DFT results

Task: estimate the r2SCAN+rVV10//rev-vdW-DF2 result for the reaction CH2CHCH2* + O* → CH2CHCH* + OH* on the Ru(0001) surface (remark: the same calculation in rev-vdW-DF2 missed its lab check).
Answer: E_act vs. separately adsorbed reactants 1.53 eV

Task: estimate the RPBE//rev-vdW-DF2 result for the reaction CHCHCHCCHC* + O* → CCHCHCCHC* + OH* on the Rh(111) surface.
Answer: E_act vs. separately adsorbed reactants 1.38 eV